Calculated properties

r2SCAN+rVV10 predicts that La10NiSb5 (Pmc21) has a NN La–Ni separation of 2.78 Å and a NN La–Sb separation of 3.13 Å.